DFT results

La3CuSnS7 [P63] was studied in HSE06, where its high-frequency relative permittivity equals 6.36, its RI equals 2.52, its birefringence equals 0.043, its reflectivity below the band gap equals 0.187 and its clamped-ion polarisability equals 43.4 Å³ per formula unit. Within HSE06, Fe2TiSi [Fm-3m] is found to have a high-frequency relative permittivity of 18.4, a RI of 4.29, a birefringence of 0.000, a reflectivity below the band gap of 0.387 and a clamped-ion polarisability of 9.15 Å³ per formula unit. Within HSE06, InV2O6 [P-1] is found to have a high-frequency relative permittivity of 5.36, a RI of 2.31, a birefringence of 0.299, a reflectivity below the band gap of 0.157 and a clamped-ion polarisability of 14.6 Å³ per formula unit. Within r²SCAN, X2-Er2SiO5 is found to have a high-frequency relative permittivity of 3.30, an ionic contribution to the dielectric constant of 7.42, a RI of 1.82, a birefringence of 0.026, a reflectivity below the band gap of 0.084 and a clamped-ion polarisability of 10.7 Å³ per formula unit. As measured, it has a refractive index of 1.825 (at 589 nm, greatest principal value). Within HSE06, RbPrNb2O7 [Imma] is found to have a high-frequency relative permittivity of 3.85, a RI of 1.96, a birefringence of 0.159, a reflectivity below the band gap of 0.106 and a clamped-ion polarisability of 19.4 Å³ per formula unit. Within HSE06, BaAu2GeSe4 [I222] is found to have a high-frequency relative permittivity of 6.87, a RI of 2.62, a birefringence of 0.316, a reflectivity below the band gap of 0.200 and a clamped-ion polarisability of 34.8 Å³ per formula unit. Within r2SCAN+rVV10 and HSE06, C12H10Br2FeN2O6 [P21/c] is found to have a high-frequency relative permittivity of 3.06, an ionic contribution to the dielectric constant of 1.04, a RI of 1.75, a birefringence of 0.303, a reflectivity below the band gap of 0.074 and a clamped-ion polarisability of 33.9 Å³ per formula unit. La8GaAl7O24 [Pm-3m] was studied in HSE06, where its high-frequency relative permittivity equals 4.25, its RI equals 2.06, its birefringence equals 0.000, its reflectivity below the band gap equals 0.120 and its clamped-ion polarisability equals 54.4 Å³ per formula unit.